r²SCAN+U predicts that CrF3 (chromium fluoride) [R-3c] has a D_calc of 3.52 g/cc and an energy relative to competing phases of 136 meV/atom. Measurements on CrF3 (rhombohedral, R-3c) find a density of 3.8 g/cm³.